First-principles data

GGA-PBEsol run on Sc₈P₂As₂BiSb₃ in C2/m finished: theoretical band gap = 0.0 eV
GGA-PBEsol run on Sm₂CN₂O₂ in P3̄m1 finished: theoretical band gap = 0.0 eV
PBEsol+DMFT run on (001)-oriented orthorhombic MnCoGe surface, 7.0 Å thick film finished: theoretical band gap = 0.0 eV
HSE run on (100)-oriented RbAgO₂ surface in Cmcm, 7.0 Å thick film finished: theoretical band gap = 2.1 eV
HSE run on (110)-oriented CrZn₄ surface in I4/m, 12.6 Å thick film finished: theoretical band gap = 0.0 eV
r2SCAN+D3(BJ)-ATM run on Sr3CaS4 in P4/mmm finished: theoretical band gap = 2.9 eV
N12-SX run on CsBeBr3 in Cmc21, (010) surface, 21.4 Å film (remark: doubtful: the cells may differ in a second way, such as a distortion that only some of them made, so their differences needn't come from the stated change) finished: theoretical band gap = 5.7 eV
HISS run on BaCaPb in P4/nmm, (101) surface, 8.9 Å film (remark: doubtful: the gap is so narrow that the bands may be crossed or inverted) finished: theoretical band gap = 0.1 eV
r²SCAN run on CaMg₅Ga₂ in C2/m finished: theoretical band gap = 0.0 eV
MS2 run on CrFeSi in F-43m, (110) surface, 9.4 Å film finished: theoretical band gap = 0.0 eV
GGA-PBEsol run on (010)-oriented RbTlCdSe₂ surface in C2/m, 4.4 Å thick film finished: theoretical band gap = 2.0 eV
PBE0-1/3 run on Al₂BNP₂ in Cm finished: theoretical band gap = 2.1 eV
GGA-PBEsol run on Ni₂CuSb, (110) surface slab, ~10 Å thick, outermost Cu replaced by Zn finished: theoretical band gap = 0.0 eV
HSE run on TaRh3 in P63/mmc, (0001) surface, 19.9 Å film finished: theoretical band gap = 0.0 eV
GGA-PBEsol run on Cs₄Co₂SeS₃F₂ in Cm finished: theoretical band gap = 0.8 eV
optPBE-vdW run on (100)-oriented SrPdSi₃ surface in I4mm, 8.5 Å thick film finished: theoretical band gap = 0.0 eV
HISS run on (010)-oriented Y₄AlCl₅ surface in C2/m, 7.5 Å thick film finished: theoretical band gap = 0.4 eV
HSE run on SrNi4P2 in P42/mnm, (001) surface, 3.5 Å film finished: theoretical band gap = 0.0 eV
GGA-PBEsol run on NbRu5Si4 in P4/mmm finished: theoretical band gap = 0.0 eV
r2SCAN+SOC run on (001)-oriented LuSn₂ surface in Cmcm, 10.6 Å thick film finished: theoretical band gap = 0.0 eV
HSEsol run on titanium monosilicide (TiSi) in Cmmm finished: theoretical band gap = 0.0 eV; vs experimental value: TiSi (Pnma): band gap = 0 eV (metallic, no gap)
HISS run on Ba₂SeH₂ in P3̄m1 finished: theoretical band gap = 3.2 eV
HSE12 run on Ag4Cu in I4/m finished: theoretical band gap = 0.0 eV
MGGAC run on SrMgAg, (100) surface slab, ca. 8 Å thick, in the ordered crystal's own setting, outermost Ag sites occupied by Pt finished: theoretical band gap = 0.0 eV